Compound; System; Method; Remark; Result
Ti substituting for Si at the metastable form of the coincidence interface of C54 TiSi2(001) with N-terminated TiN(111); a single antisite atom per 1.38 nm², 7:19 in-plane cell ratio, misoriented by 4.2°, TiN strained -3.1%/-3.6%, shortest axis taken as a and longest as c; DFT-r2SCAN; "not checked against measurements; an idealized interface, with no sites tried inside the TiN; the clean interface may be only metastable; the fracture surfaces are metastable; the host has moments that may be an artifact; the conductor would break within itself first"; free-surface segregation energy from a substitutional site in bulk TiSi2 (negative if bound) (antisite atom on the TiN fracture surface) -5.50 eV
S substituting for Ti at the coincidence interface of C54 TiSi2(001) with Ru(0001); solute areal density 1/(0.79 nm²), lattice-matched with 1:3 surface cells at a relative rotation of 29.9°, Ru lattice strained 2% and 1.4%, lattice parameters ordered a < b < c; DFT-r2SCAN; "not checked against measurements; an idealized interface, with no sites tried inside the Ru; the conductor would break within itself first"; free-surface segregation energy from a substitutional site in bulk TiSi2 (negative if bound) (solute on the Ru fracture surface) -5.68 eV